Calculated properties

## Ba₄Zn₂In [R3̄m]
r²SCAN results
bulk modulus: 16 GPa

## Nb₆AuAl [Pm3̄]
r²SCAN results
shear modulus: 63.1 GPa
Young's modulus: 169 GPa
Poisson ratio: 0.34
density: 9.22 g/cm³
hydrostatic bulk modulus: 177 GPa
universal anisotropy index: 0.53

## Rb2AsCl3F2 [P-1]
r²SCAN+rVV10 results
electrons per atom (filled shells, Rb 4p): 6.0
band centre from the valence band top (filled shells, Rb 4p): -9.21 eV
electrons per atom (filled shells, As 4s): 1.7
band centre from the valence band top (filled shells, As 4s): -8.19 eV
electrons per atom (filled shells, As 4p): 1.5
band centre from the valence band top (filled shells, As 4p): -4.77 eV

## YScSi₄CN₆ [P6₃mc]
r²SCAN results
energy above hull: 36 meV/atom
cohesive energy: 6.23 eV/atom
density: 3.89 g/cm³

## Pb₂VBr₆ [R3̄]
r²SCAN+U+rVV10 results
energy above hull: 47 meV/atom
density: 5.58 g/cm³
formation energy with spin-orbit coupling: -0.996 eV/atom

## Sr₂AuAl₃ [Fmmm]
r²SCAN results
mean Bader charge (Sr): 1.37 e
mean Bader charge (Au): -2.22 e
mean Bader charge (Al): -0.17 e

## AgPuTeSe [C2/m]
r²SCAN+rVV10 results
mean electron mass: 15.00 electron masses

## MgCoMnF₆ [P3̄1c]
r²SCAN+U shifted to the HSE06 gap results
onset of direct absorption at 1 per μm: 6.03 eV
calculated onset above band gap: 1.10 eV
onset of direct absorption at 10 per μm: 8.48 eV
direct absorption at 589 nm: 0.00 per μm
efficiency of an ideal solar cell 0.5 μm thick by direct absorption: 0.0 %

## Ca2ZnCrN4 [Pmn21]
HSE results
calculated least direct gap: 2.14 eV
calculated band gap with spin-orbit coupling: 1.97 eV

## Mn₃Fe [I4/mmm]
r²SCAN results
absorption of a small sphere in water (400 to 700 nm): 12 μm²/μm³
absorption of a small sphere in water (700 to 1350 nm): 3.7 μm²/μm³

## SrCu₃Ga₂ [P6/mmm]
r²SCAN results
width of hyperbolic range: 0.00 eV
mean interband ε2 from 800 to 2500 nm: 32

## Ca₄Pd₃Au [Pmm2]
r²SCAN results
bulk modulus: 54 GPa

## Zr₁₁Os₄ [Fm3̄m]
r²SCAN results
bulk modulus: 143 GPa

## SrCa2BiN [P4/mmm]
r²SCAN+rVV10 shifted to the HSE06 gap results
refractive index at long wavelengths: 3.02
electronic permittivity: 9.13
refractive index at 589 nm: 3.42
birefringence at long wavelengths: 0.164
birefringence at 589 nm: 0.013
onset of direct absorption at 1 per μm: 0.87 eV

## HfSnS₄ [P2/m]
r²SCAN+rVV10 results
energy above hull: 60 meV/atom
cohesive energy: 4.85 eV/atom
density: 5.14 g/cm³
formation energy with spin-orbit coupling: -1.100 eV/atom

## Fr₂TlLuF₆ [Fm3̄m]
r²SCAN results
mean electron mass: 0.77 electron masses